First-principles data

SbB5N6 (No. 8), cell parameters taken from AlB5N6; LAK; hole mass (harmonic mean over directions): 0.759 m_e